Simulation summary

compound	space group	case	theory	remark	result
HfSiC2	Pmc21, #26	-3.6% biaxial strain in the (001) plane	HSE06 hybrid DFT	-	V/N 12.3 Å³/atom
AuCd2GaO4	I-42m, #121	-	HSE06 hybrid DFT	-	V/N 15.0 Å³/atom
Sc3Al	Pm-3m	-	HSE06 hybrid DFT	-	enthalpy of formation -0.26 eV atom⁻¹
rhombohedral alite (tricalcium silicate)	-	-	r2SCAN meta-GGA	without LO-TO splitting	highest-frequency Γ mode without LO–TO splitting 972 1/cm
FeCo5	P-62m, #189	-	PBEsol+DMFT	-	long-time d-shell moment in the paramagnet (maximum over sites) 1.422 μ_B; largest instantaneous d-shell moment m_inst 2.229 μ_B; m*/m_band 2.139
K3NaN4Br2	Cm	-	optB88-vdW	-	enthalpy of formation -0.97 eV atom⁻¹
CuGeF6	P-1	-1.5% biaxial strain in the (001) plane, other dimensions held	DFT (PBEsol)	-	largest on-site spin moment 0.749 μ_B; strain energy 1.006 meV/atom; average in-plane stress (tensile positive) -0.925 GPa
Cd3PClI2	Pm, #6	-	MACE-MPA-0 (machine-learned potential)	-	wavenumber of the lowest-lying optical phonon at the Brillouin zone centre (negative if imaginary) 29.44 1/cm
LiIn5	P4/mmm, #123	-	PET-OMat-S (machine-learned potential)	-	bulk modulus K 33 GPa
Tl2NiBr5	I4mm	-	r2SCAN meta-GGA	-	magnetization M 0.12 μ_B/atom
Ti2RhPtGa2	P-6m2, #187	+2.4% biaxial strain in the (0001) plane	BLYP	-	calculated band gap 0.00 eV
CoPd3Si8	Cmmm, #65	-	SOGGA	-	V/N 14.7 Å³/atom
Sn3TeS3Se2	Cm, #8	-	DFT-LDA	-	V/N 24.2 Å³/atom
In3Al2GaSb6	P31m, #157	-0.75% biaxial strain in the (0001) plane	DFT (PBEsol)	-	V/N 31.3 Å³/atom
Nb2CrMn	Fm-3m, #225	-	DFT-LDA	-	density of states within about 0.2 eV of the Fermi energy 0.778 states/eV per atom
SnCd3S2Se2	R3m, #160	-	r²SCAN+rVV10	-	enthalpy of formation -0.66 eV atom⁻¹